Calculated properties

PET-OMAD-S (machine-learned potential) predicts that trigonal Pt₃SeS₃Te₂ [P3m1, no. 156] (17% unlike-species pairs, P3m1 ordering) (remark: doubtful: it includes the strain energy of another functional's geometry) has a total energy with respect to the P3m1 configuration with 33% unlike-atom pairs of 5.603 meV atom⁻¹.